Simulation summary

crystal & space group & case & functional & elastic strain energy [meV/atom] & tension-positive uniaxial stress [GPa] \\
\hline
YGa2AlN4 & Pm & -0.8% uniaxial strain along [100] & DFT-PBEsol & 0.466 & -1.396 \\